| compound | symmetry | theory | remark | result |
|---|---|---|---|---|
| C2GeSn5 | Pm, No. 6 | DFT (PBEsol) | - | average volume per atom 21.3 Å^3/atom |
| potassium selenide KSe3 | C2, No. 5 | DFT (r2SCAN) | - | average volume per atom 34.5 Å^3/atom |
| Ba4ClSbTe2 | I4/mmm, No. 139 | vdW-DF-cx | - | bulk modulus 32 GPa |
| AsGa5P2Sb2 | I-4m2, No. 119 | PET-OMAD-S+D3(BJ) (machine-learned potential) | without LO-TO splitting | highest phonon wavenumber at q = 0 (without LO–TO splitting) 347 1/cm |